First-principles data

Compound  Case  Theory  Remark  Result
a free-standing (001) film of 6 cation layers cut from monoclinic (P21/c) HfO2  2×1 cell, bare, doped with 1 La for Hf and 1 interstitial H per 53 Å² cell, dopants in the middle layers  LDA on r2SCAN+rVV10 geometries  not checked against measurements  dopant solution energy (H2O and hexagonal La2O3 consumed, monoclinic HfO2 formed) 0.754 eV per La; abs. change in face-to-face E_vac offset (doped vs. undoped) 0.21 eV
a free-standing (001) film of 6 cation layers cut from polar orthorhombic (Pca21) Hf0.5Zr0.5O2  polar axis c, Hf and Zr in alternate planes, 1×2 cell, with 2 × (OH⁻ added on the positive face and H⁺ added on the negative face), doped with 2 La for Hf and 1 O vacancy per 53 Å² cell, dopants in the outermost cation layer at the polarization's positive face  r2SCAN+rVV10  not checked against measurements; includes a lasting rearrangement of the host  solution energy (hexagonal La2O3 consumed, monoclinic HfO2 formed) -0.798 eV per La